Compound & Case & Method & Binding energy of the Cu 2p3/2 photoemission line (zero at the Fermi level, calibrated using one measured line) [eV] & EB(Cu 2p3/2) − EB(substrate Cu 2p3/2) [eV] \\
\hline
uncovered (111) face of copper & surface Cu atom (bonded to 9 Cu, and to O of the adsorbate; level with the adsorbate-free surface's top heavy atom; one of 3 alike) beside intact adsorbed OCH3, θ = 1.14 nm⁻² & RPBE ΔSCF on r2SCAN+rVV10 geometries & 932.40 & -0.41 \\